{"formula": "lukkulaisvaaraite (Ag2Pd14Te9)", "xc": "DFT (r2SCAN)", "N(EF) including spin-orbit coupling [per eV per atom]": 0.37}
{"formula": "TiPd14Sn", "sg": "P4/mmm", "xc": "DFT (r2SCAN)", "formation energy [eV atom⁻¹]": -0.30}